We ran r2SCAN+rVV10 on Ge2Sc (Cmcm, orthorhombic) and found that its shear modulus is 63 GPa and its Young's modulus is 153 GPa.